Calculated properties

[G₀W₀@r2SCAN] tetragonal barium dioxide, start: r²SCAN, carriers: holes: G0W0 hole effective mass along the lightest direction = 1.34 m0, mh* (G0W0, heaviest direction) = 5.73 m0, assured valence-band density of states effective mass in the G0W0 approximation = 3.53 m0, Nv*K* (holes, G_0W_0) = 1.8, assured Fermi surface complexity factor for holes from G0W0 = 1.8
[G₀W₀@HSE06] Mg7In8SnSe16S4 [P3m1], start: HSE06, carriers: holes: G0W0 hole effective mass along the lightest direction = 0.57 m0, mh* (G0W0, heaviest direction) = 42.48 m0, assured valence-band density of states effective mass in the G0W0 approximation = 1.31 m0, Nv*K* (holes, G_0W_0) = 1.9, assured Fermi surface complexity factor for holes from G0W0 = 1.9